Simulation summary

Calculations on the reaction SiH2I2 → SiH2I* + I* at a full inhibitor layer of (dimethylamino)trimethylsilane (bound by SiMe3(NMe2) → SiC5H14N* + ½ H2; 2.0 per nm²) on W(110) (clean surface) (1.48 nm² cell, gas at 10 Pa) with transition-state theory on r²SCAN+rVV10 (remark: not checked against measurements; from a constrained structure, not a true saddle; other bonds change too; the inhibitors move aside, over an unknown barrier; the top may be a constrained point on the way into the layer; with estimated vibrations) yield a log10(net TOF / s⁻¹) at 250 °C, without competing reactions of -4.0, a log10(net TOF / s⁻¹) at 400 °C, without competing reactions of -3.3 and a log10(net TOF / s⁻¹) at 550 °C, without competing reactions of -2.8.
Calculations on the reaction O-[C5H13O2Si]* + MoCl5 → O-MoCl4* + [C5H13O2Si]Cl at a full inhibitor layer of trimethoxy(propyl)silane (bound by Si(nPr)(OMe)3 + H* → SiC5H13O2* + CH4O; 2.0 per nm²) on non-crystalline TiO₂ with 4.1 surface OH groups per square nanometer (1.46 nm² cell, gas at 10 Pa) with transition-state theory on HSE06-D3(BJ)//r²SCAN+rVV10 (remark: not checked against measurements; an unconfirmed saddle; one patch of a glass that a learned potential made; with estimated vibrations) yield a log10(net TOF / s⁻¹) at 250 °C, without competing reactions of -9.9, a log10(net TOF / s⁻¹) at 400 °C, without competing reactions of -8.0 and a log10(net TOF / s⁻¹) at 550 °C, without competing reactions of -6.8.
With transition-state theory on optB88-vdW//r²SCAN+rVV10, we obtain for the reaction RuO4 → RuO4* (between the inhibitors) at a full inhibitor layer of ethanethiol (bound by EtSH → C2H5S* + ½ H2; 6.3 per nm²) on Ru(0001) (clean surface) (1.57 nm² cell, gas at 10 Pa) (remark: not checked against measurements; each molecule is taken to wait as the bound ion; from a constrained structure, not a true saddle; the adsorbed precursor is ionized, so this holds only at about one per cell; the inhibitors move aside, over an unknown barrier; the top may be a constrained point on the way into the layer; with estimated vibrations) a log10(net TOF / s⁻¹) at 150 °C, without competing reactions of 2.2, a log10(net TOF / s⁻¹) at 250 °C, without competing reactions of 2.9 and a log10(net TOF / s⁻¹) at 350 °C, without competing reactions of 2.5.
With transition-state theory on HSE06-D3(BJ)//r²SCAN+rVV10, we obtain for the reaction Mo(CO)6 → Mo(CO)5* + CO on amorphous SiO₂ surface with a Si-CH₃ density of 4.1 nm⁻² (1.45 nm² cell, gas at 10 Pa) (remark: r2SCAN+rVV10 missed its lab check on sticking probabilities; may include the release of crowding strain; one patch of a glass that a learned potential made; the slab may have a lower form) a log10(net TOF / s⁻¹) at 150 °C, without competing reactions of -8.0, a log10(net TOF / s⁻¹) at 250 °C, without competing reactions of -6.3, a log10(net TOF / s⁻¹) at 350 °C, without competing reactions of -5.1 and a log10(net TOF / s⁻¹) at 450 °C, without competing reactions of -4.3.
Calculations on the reaction Ru(dmbd)(CO)2* + H2 → Ru(dmbd)(CO)2(H2) (which leaves the surface) on Ru(dmbd)(CO)₂* on a-Al₂O₃ (7.2 OH per nm²), formed via Ru(dmbd)(CO)₃ → Ru(dmbd)(CO)₂* + CO (1.11 nm² cell, gas at 10 Pa) with transition-state theory on HSE06-D3(BJ)//r²SCAN+rVV10 (remark: not checked against measurements; one patch of a glass that a learned potential made; the slab has a lower form) yield a log10(net TOF / s⁻¹) at 150 °C, without competing reactions of -3.9, a log10(net TOF / s⁻¹) at 250 °C, without competing reactions of -2.3, a log10(net TOF / s⁻¹) at 350 °C, without competing reactions of -1.2 and a log10(net TOF / s⁻¹) at 450 °C, without competing reactions of -0.5.
Calculations on the reaction N-H* + HfI4 → N-HfI3* + HI at a full inhibitor layer of butanal (bound by butanal → C4H8O*; 0.9 per nm²) on amorphous Si₃N₄ with surface densities of 4.3 NH₂ and 4.3 NH per nm² (1.16 nm² cell, gas at 10 Pa) with transition-state theory on HSE06-D3(BJ)//r²SCAN+rVV10 (remark: not checked against measurements; its edge-sharing tetrahedra may be unusually reactive; one patch of a glass that a learned potential made; other bonds change too; the slab has a lower form; with estimated vibrations) yield a log10(net TOF / s⁻¹) at 150 °C, without competing reactions of 4.0, a log10(net TOF / s⁻¹) at 250 °C, without competing reactions of 3.9 and a log10(net TOF / s⁻¹) at 350 °C, without competing reactions of 3.9.
With transition-state theory on optB88-vdW//r²SCAN+rVV10, we obtain for the reaction MeSO3H → O3SMe* + H* (by O-H scission; MeSO3H = methanesulfonic acid) on bare Cu(111) (0.88 nm² cell, gas at 10 Pa) (remark: r2SCAN+rVV10 missed its lab check on sticking probabilities; assumes that the H is carried off) a log10(net TOF / s⁻¹) at 150 °C, without competing reactions of 2.8, a log10(net TOF / s⁻¹) at 250 °C, without competing reactions of 2.3, a log10(net TOF / s⁻¹) at 350 °C, without competing reactions of 2.0 and a log10(net TOF / s⁻¹) at 450 °C, without competing reactions of 1.8.
Calculations on the reaction Si-H* + B2H6 → Si-B2H5* + H2 on H–Si(110) (every top-layer Si singly H-terminated) (1.25 nm² cell, gas at 10 Pa) with transition-state theory on ωB97M-V//r²SCAN+rVV10 (remark: r2SCAN+rVV10 missed its lab check on sticking probabilities; a lower path may exist) yield a log10(net TOF / s⁻¹) at 150 °C, without competing reactions of -20.2, a log10(net TOF / s⁻¹) at 250 °C, without competing reactions of -16.0, a log10(net TOF / s⁻¹) at 350 °C, without competing reactions of -13.2 and a log10(net TOF / s⁻¹) at 450 °C, without competing reactions of -11.1.
With transition-state theory on optB88-vdW//r²SCAN+rVV10, we obtain for the reaction O-H* + Hf(NMe2)4 → O-Hf(NMe2)3* + HNMe2 (with further changes of bonds; Hf(NMe2)4 = tetrakis(dimethylamido)hafnium) on 4H-SiC(0001), with one OH on each top Si atom (0.98 nm² cell, gas at 10 Pa) (remark: r2SCAN+rVV10 missed its lab check on sticking probabilities; includes a surface proton's move; no saddle was found; on the hexagonally stacked one of this polytype's two terraces; other bonds change too) a log10(net TOF / s⁻¹) at 150 °C, without competing reactions of 4.1, a log10(net TOF / s⁻¹) at 250 °C, without competing reactions of 4.0, a log10(net TOF / s⁻¹) at 350 °C, without competing reactions of 3.0 and a log10(net TOF / s⁻¹) at 450 °C, without competing reactions of 1.7.
With transition-state theory on r²SCAN+rVV10, we obtain for the reaction Ru(tmm)(CO)3 → Ru(tmm)(CO)3* (between the inhibitors; Ru(tmm)(CO)3 = tricarbonyl(trimethylenemethane)ruthenium) at a full inhibitor layer of (dimethylamino)trimethylsilane (bound by SiMe3(NMe2) → SiC5H14N* + ½ H2; 2.0 per nm²) on Mo(110) (clean surface) (1.54 nm² cell, gas at 10 Pa) (remark: not checked against measurements; from a constrained structure, not a true saddle; its electronic state is in doubt; the inhibitors move aside, over an unknown barrier; the top may be a constrained point on the way into the layer; with estimated vibrations) a log10(net TOF / s⁻¹) at 150 °C, without competing reactions of -3.6, a log10(net TOF / s⁻¹) at 250 °C, without competing reactions of -3.3 and a log10(net TOF / s⁻¹) at 350 °C, without competing reactions of -3.1.
With transition-state theory on HSE06-D3(BJ)//r²SCAN+rVV10, we obtain for the reaction O-H* + Hf(OtBu)4 → O-Hf(OtBu)3* + tBuOH (Hf(OtBu)4 = tetrakis(tert-butoxo)hafnium) at a full inhibitor layer of butylphosphonic acid (bound by BuPO3H2 + OH* → PC4H10O3* + H2O; 3.3 per nm²), less one molecule per cell, on non-crystalline HfO₂ with 6.7 surface OH groups per square nanometer (1.19 nm² cell, gas at 10 Pa) (remark: not checked against measurements; a surface atom is drawn up, over an unknown barrier; an unconfirmed saddle; crowded by its periodic images; one patch of a glass that a learned potential made; the separated products may be too high; with estimated vibrations) a log10(net TOF / s⁻¹) at 150 °C, without competing reactions of -2.7, a log10(net TOF / s⁻¹) at 250 °C, without competing reactions of -2.5 and a log10(net TOF / s⁻¹) at 350 °C, without competing reactions of -2.4.
Calculations on the reaction RuO4 → RuO3* + O* at a full inhibitor layer of pivalic acid (bound by tBuCOOH → C5H9O2* + ½ H2; 3.9 per nm²) on clean (100)-oriented TiN surface (1.78 nm² cell, gas at 10 Pa) with transition-state theory on rev-vdW-DF2//r²SCAN+rVV10 (remark: not checked against measurements; each molecule is taken to wait as the bound ion; from a constrained structure, not a true saddle; its electronic state is in doubt; the adsorbed precursor is ionized, so this holds only at about one per cell; the reference layer relaxed to a lower form; the top may be a constrained point on the way into the layer; with estimated vibrations) yield a log10(net TOF / s⁻¹) at 150 °C, without competing reactions of -9.2, a log10(net TOF / s⁻¹) at 250 °C, without competing reactions of -7.3 and a log10(net TOF / s⁻¹) at 350 °C, without competing reactions of -6.0.